| Crystal | Symmetry | Case | Method | Remark | Result | measured |
|---|---|---|---|---|---|---|
| Ge2Bi2Se5 | P-3m1 | sheet, 2 layers | r2SCAN+rVV10 | - | ionisation energy 5.48 eV | - |
| Pb₂STe | R-3m | (11-20)-oriented surface, 8.9-Å-thick slab | LAK | - | ionisation energy 4.80 eV | - |
| TiHf3NbC5 | Cm | neutral Ti-on-Hf antisite (site 1 of 3), 30-atom cell, from the pure elements | DFT (PBEsol) | - | formation enthalpy 0.42 eV | - |
| SiGe₅ | I-4m2 | (100)-oriented surface, 8.0 Å film with H-terminated surfaces | DFT (LDA) | - | conduction band minimum below the vacuum level 2.96 eV | - |
| K2NiF4 | I4/mmm | - | WC | - | calculated energy gap between occupied and unoccupied states 1.556 eV | - |
| dimanganese boride (Mn₂B) | I4/mcm | (101)-oriented surface, 6.4-Å-thick slab | DFT (PBE) | doubtful | calculated E_g 0.00 eV | bulk Mn2B (phase not stated): band gap = 0 eV (a metal, no gap) |
| Nb4CN | P21/m | - | DFT (r2SCAN) | - | cell length a 4.920 angstrom; b-axis lattice constant 3.127 angstrom; cell length c 10.84 angstrom; ∠(a, c) of the conventional cell 90.08 deg | - |
| MgZnO₂ | P3m1 | neutral zinc monovacancy (V_Zn), 36-atom supercell, elemental reference states | MACE-MPA-0+D3(BJ) (machine-learned potential) | - | formation enthalpy 4.43 eV | - |